Task: estimate the DFT (PBEsol) result for rhombohedral ordered Mg$_{0.5}$Zn$_{0.5}$O (R3m, #160) (remark: doubtful).
Answer: hole mass (harmonic mean over directions) 0.702 m_e

Q: What does AM05 give for Rb2SnF2Cl4 (C2/m) (remark: doubtful)?
A: The hole mass (harmonic mean over directions) is 1.510 m_e.

Task: estimate the DFT (PBEsol) result for tetragonal BaBiO$_2$I (I4mm, #107).
Answer: hole mass (harmonic mean over directions) 1.663 m_e, shear modulus (Hill average) 22.54 GPa, Young's modulus (Hill average) 57.12 GPa, elastic constant C11 93.14 GPa and elastic constant C12 38.82 GPa

Q: What does DFT (r2SCAN) give for GaAsO4 (I-4)?
A: The hole mass (harmonic mean over directions) is 3.521 m_e, the shear modulus (Hill average) is 15.39 GPa, the Young's modulus (Hill average) is 38.33 GPa, the elastic constant C11 is 52.83 GPa and the elastic constant C12 is -3.27 GPa.

Q: What does PBEsol+U give for tetragonal ordered Mg$_{0.8}$Zn$_{0.2}$Se (I$\bar{4}$m2, #119)?
A: The hole mass (harmonic mean over directions) is 0.486 m_e.

Q: What does DFT (r2SCAN) give for monoclinic Li$_2$GaAlSe$_2$S$_2$ (C2, #5) (remark: doubtful)?
A: The hole mass (harmonic mean over directions) is 1.246 m_e.

Task: estimate the rev-vdW-DF2 result for Al2GaAs3 (R3).
Answer: hole mass (harmonic mean over directions) 0.207 m_e

Q: What does DFT (PBEsol) give for Ba2CdO3 (Immm) (remark: doubtful)?
A: The hole mass (harmonic mean over directions) is 0.952 m_e.

Task: estimate the DFT (PBEsol) result for YInSe3 (R3c).
Answer: hole mass (harmonic mean over directions) 1.173 m_e, shear modulus (Hill average) 15.24 GPa, Young's modulus (Hill average) 42.25 GPa, elastic constant C11 90.92 GPa, elastic constant C12 59.86 GPa and elastic constant C13 46.83 GPa

Task: estimate the DFT (r2SCAN) result for rhombohedral BaCaAsBr (R$\bar{3}$m, #166) (remark: doubtful: two programs disagree under PBEsol).
Answer: hole mass (harmonic mean over directions) 8.604 m_e

Task: estimate the optB88-vdW result for monoclinic MgCd$_3$S$_3$Se (Pm, #6).
Answer: hole mass (harmonic mean over directions) 0.362 m_e

Task: estimate the DFT (PBEsol) result for Al3As2Sb (P3m1).
Answer: hole mass (harmonic mean over directions) 0.270 m_e, shear modulus (Hill average) 33.59 GPa, Young's modulus (Hill average) 85.82 GPa, elastic constant C11 113.1 GPa and elastic constant C12 43.78 GPa